Computed values

With SOGGA, we obtain for Si at the Ni position in trirutile-type NiTa2O6 (1 in 4) a M_tot per cell of 3.999 μ_B and a highest spin moment of any atom of 1.302 μ_B. With r2SCAN meta-GGA, we obtain for Sn at the Ga position (site 4 of 7) in Ga7AlP2Sb6 (space group Cm) (1 in 21) (remark: doubtful: the moment doesn't fit the electron count, so bands are partly filled on this k-mesh) a M_tot per cell of 0.750 μ_B and a highest spin moment of any atom of 0.101 μ_B. With r²SCAN+rVV10, we obtain for Au substituting for Mg (site 2 of 2) in Mg2ZnWO6 (space group R3) (1 in 8) a M_tot per cell of 1 μ_B and a highest spin moment of any atom of 0.506 μ_B. Calculations on a neutral K vacancy (11-fold site) in K7NbAs4 (space group Pmn21) (24-atom cell) with r²SCAN+D3(BJ) yield a M_tot per cell of 1 μ_B and a highest spin moment of any atom of 0.108 μ_B. With DFT (PBEsol), we obtain for a neutral vacancy on the H sublattice in LiAcSbH (space group P3m1) (32-atom cell) (remark: doubtful) a M_tot per cell of 0.222 μ_B and a highest spin moment of any atom of 0.008 μ_B. With r2SCAN meta-GGA, we obtain for a neutral P antisite on the Ga site (next to 3 As and 1 P) in Ga3PAsSb (space group P3m1) (36-atom cell) (remark: doubtful) a M_tot per cell of 0.125 μ_B and a highest spin moment of any atom of 0.019 μ_B. Calculations on Cl substituting for O in NiC4N2H8O4 (space group C2/m) (1 in 8) with rVV10 yield a M_tot per cell of 5 μ_B and a highest spin moment of any atom of 1.589 μ_B. Calculations on Bi at the Si position in BaSi2TeO8 (space group C2/m) (1 in 6) with DFT (PBEsol) yield a M_tot per cell of 1 μ_B and a highest spin moment of any atom of 0.472 μ_B.